Within HSEsol, the (001) surface of cobalt phosphoselenide (P213, cubic) (8.3 Å thin film) is found to have a computed direct gap Eg,dir of 1.025 eV.

Within HSE06, the (010) surface of alpha-hafnium diantimonide (3.7 Å thin film) (remark: doubtful: it includes the strain energy of another functional's geometry) is found to have an E_surf of 0.83 J/m².